r2SCAN gives FeNi2Ge2As (Pnma) a maximum magnetic moment on an individual atom of 1.96 Bohr magnetons, a magnetic polarization J of 0.00 T, an absolute DOS spin polarization at EF of 0.00 % and a magnetic energy difference ΔE = E_other − EFM (lowest-energy other order) of -65.2 meV per magnetic atom.
r2SCAN+U predicts that trigonal Mg6Ni3Fe2O12 (P-3m1) has a volume of 9.7 Å³/atom.